{"formula": "transition structure for gas-phase silyl-group transfer between IrCl(CO)3 and Si2Cl6 to form Ir(SiCl3)(CO)3 and SiCl4", "case": "singlet path, step 2 of 2", "xc": "ωB97X-D3(BJ)", "Ir-Cl distance (bond that the reaction breaks) [Å]": 2.52, "Ir-Cl Mayer bond order (bond that the reaction breaks)": 0.29, "Si-Si distance (bond that the reaction breaks) [Å]": 4.07, "Si-Si Mayer bond order (bond that the reaction breaks)": 0.00, "Ir-Si distance (bond that the reaction forms) [Å]": 2.32, "Ir-Si Mayer bond order (bond that the reaction forms)": 0.84}
{"formula": "activated complex through which IrCl(CO)3 and SiH(CH3)3 exchange ligands in the gas phase to form IrH(CO)3 and SiCl(CH3)3", "case": "singlet path, step 1 of 2", "xc": "ωB97X-D3(BJ)", "Ir-Cl distance (bond that the reaction breaks) [Å]": 2.43, "Ir-Cl Mayer bond order (bond that the reaction breaks)": 0.61, "Si-H distance (bond that the reaction breaks) [Å]": 1.67, "Si-H Mayer bond order (bond that the reaction breaks)": 0.62, "Ir-H distance (bond that the reaction forms) [Å]": 1.70, "Ir-H Mayer bond order (bond that the reaction forms)": 0.35}